{"compound": "hexagonal Hf5RbN6", "space_group": "P-6m2, no. 187", "method": "r²SCAN", "D_calc [g/cc]": 11.33, "signed distance to the hull of all other phases (positive above) [meV atom⁻¹]": 28, "cohesive energy (E_coh) [eV atom⁻¹]": 6.82, "DOS at the Fermi level [per eV per atom]": 0.16}
{"compound": "cubic Sn2Ni", "space_group": "Fm-3m, no. 225", "method": "r²SCAN", "D_calc [g/cc]": 8.15, "signed distance to the hull of all other phases (positive above) [meV atom⁻¹]": 11, "cohesive energy (E_coh) [eV atom⁻¹]": 3.82, "DOS at the Fermi level [per eV per atom]": 0.37}
{"compound": "orthorhombic Co2MoHfSi2", "space_group": "Pmn21, no. 31", "method": "HSE", "theoretical energy band gap [eV]": 0.00}
{"compound": "hexagonal Bi3Ca2Ba3", "space_group": "P63/mcm, no. 193", "system": "face: (0 0 1)", "method": "r2SCAN+rVV10, with faces that a learned potential relaxed and DFT didn't", "formation energy of a 5 nm nanoparticle from MLIP-relaxed slabs (no DFT relaxation) [eV atom⁻¹]": -0.902}